Calculated properties

KNa2ZnF6 (space group P21/c)
functional: DFT (r2SCAN)
resistivity times mean free path along worst axis: 334 ×10⁻¹⁶ Ω m²
spin polarisation of current: -100 %

BaLa3Ru (space group Pmmm)
functional: DFT (r2SCAN)
resistivity times mean free path along worst axis: 30.3 ×10⁻¹⁶ Ω m²